Computed values

LaY3O6 [C2], interstitial O
functional: HSE06 hybrid DFT
remark: further charges may be stable
transition level ε(0/-2) measured from the VBM: 1.85 eV
transition level ε(0/-2) measured down from the CBM: 3.34 eV

Ni2ZnO4(1 0 1) surface [I41/a], terminated by a half-occupied layer of Ni, with Zn beneath
functional: r2SCAN meta-GGA
surface energy per unit area: 1.48 J/m2

ZnDyPO(10-14) surface [R-3m], ZnO-terminated, with P beneath
functional: r2SCAN meta-GGA
remark: 4f levels left out
tensile surface stress τ averaged over in-plane directions: 0.8 N/m

Bi4Ba8OF2(0 0 1) surface [I4/mmm], Ba-terminated, with Bi beneath
functional: r²SCAN+rVV10
work function: 2.33 eV

CuZn3O9P2(1 1 0) surface [C2/m], O-terminated, with O beneath, from the bulk band edges
functional: HSE06 hybrid DFT
CBM depth below vacuum: 4.68 eV

carbon [Fd-3m], complex of a native carbon interstitial and a substitutional tin impurity
functional: HSE06 hybrid DFT
remark: Sn_C–C_i(-1) may not be converged
total magnetic moment in charge state -1: 1 μB

CaGeB2O6 [R-3], lanthanum substitutional on calcium
functional: HSE06 hybrid DFT
transition level ε(+1/-1) measured from the VBM: 5.21 eV
transition level ε(+1/-1) measured down from the CBM: 1.49 eV

fluorite europium difluoride(1 1 1) surface, F-terminated, with Eu beneath
functional: r2SCAN meta-GGA
tensile surface stress τ averaged over in-plane directions: 1.0 N/m

Na2KBO3 [Pmmn], promethium substitutional on sodium
functional: DD-RSH-CAM
remark: further charges may be stable; 4f levels left out
transition level ε(+2/+1) measured from the VBM: 5.66 eV
transition level ε(+2/+1) measured down from the CBM: 1.91 eV
transition level ε(+1/0) measured from the VBM: 6.70 eV
transition level ε(+1/0) measured down from the CBM: 0.87 eV

K2FeSO4F3(1 0 0) surface [Pbcn], K-terminated, with F beneath, from the bulk band edges
functional: r²SCAN+U
CBM depth below vacuum: 3.22 eV

layered perovskite MoSr2O4
functional: r2SCAN meta-GGA
ΔHf: -2.75 eV per atom

Zr5Si0.75Pt2.25 [P63/mcm], random substitutional alloy
functional: r2SCAN meta-GGA
mixing enthalpy ΔH_mix: 27.9 meV/atom
mixing enthalpy interaction parameter: 0.397 eV per shared site
net spin magnetization: 0.00 μB/atom
density ρ: 9.63 g/cm³
deviation from Vegard's law, (V − V_Vegard)/V_Vegard: -0.1 %

aluminum orthophosphate-31(11-20) surface, O-terminated, with AlPO beneath, from the bulk band edges
functional: HSE06 hybrid DFT
CBM depth below vacuum: 1.99 eV

4H-silicon carbide, complex of a phosphorus substitutional on silicon and a fluorine substitutional on carbon
functional: HSE06 hybrid DFT
transition level ε(+3/+2) measured from the VBM: 0.29 eV
transition level ε(+3/+2) measured down from the CBM: 2.85 eV
transition level ε(+2/+1) measured from the VBM: 1.99 eV
transition level ε(+2/+1) measured down from the CBM: 1.15 eV
transition level ε(+1/0) measured from the VBM: 2.42 eV
transition level ε(+1/0) measured down from the CBM: 0.72 eV

TiPdAl [P63/mmc], (0001) surface, ending in Ti over PdAl
functional: r2SCAN meta-GGA
work function: 3.07 eV

Sn2CdMgAs4 [I-4], hydrogen at an interstitial site, in the growth regime where the defect forms most readily
functional: r²SCAN+rVV10 with HSE06 band edges
charge-state +1 formation energy (EF at the VB maximum): 0.83 eV
charge-state 0 formation energy (EF at the VB maximum): 1.67 eV
charge-state -1 formation energy (EF at the VB maximum): 2.70 eV

calcium iridate [Cmcm], neutral calcium vacancy, μ_Ca at the Ca-rich limit
functional: r2SCAN meta-GGA
formation energy without structural relaxation: 7.18 eV
net moment change: 0.0 μB

Bi2MgO4 [C2/m], (31-2) surface, ending in Bi over O
functional: r2SCAN meta-GGA
computed surface bandgap Eg: 2.47 eV

Hf2Ge0.75Ni0.25 [I4/mcm], random alloy
functional: r2SCAN meta-GGA
cell volume per atom: 18.9 Å^3/atom

V4Ba12O19(0 0 1) surface [C2/m], terminated by a half-occupied layer of Ba2O, with Ba beneath
functional: r2SCAN meta-GGA
change in distance of the outermost Ba atoms from the slab midplane on relaxation: -0.24 Å
change in distance of the outermost O atoms from the slab midplane on relaxation: -0.09 Å

cubic lanthanum(III) oxide, magnesium substitutional on lanthanum, position 8a, x/a = 0, y/b = 0, z/c = 0
functional: r²SCAN with HSE06 band edges
emission bandwidth at 300 K for electron capture by a center of charge 0: 0.71 eV

Sc4S [R-3m], (0001) surface, ending in Sc over Sc and S
functional: r2SCAN meta-GGA
change in distance of the outermost Sc atoms from the slab midplane on relaxation: -0.08 Å

ScCuBaTe2Se [Cmcm], tellurium vacancy
functional: r²SCAN+rVV10 with HSE06 band edges
remark: further charges may be stable
transition level ε(+2/0) measured from the VBM: 0.67 eV
transition level ε(+2/0) measured down from the CBM: 0.34 eV

α-quartz silicon dioxide [P3221], complex of an oxygen vacancy and a phosphorus substitutional on silicon
functional: PBE0
remark: P_Si–v_O(+3) may not be converged; the host may rearrange around P_Si–v_O(+2)
transition level ε(+3/+2) measured from the VBM: 1.37 eV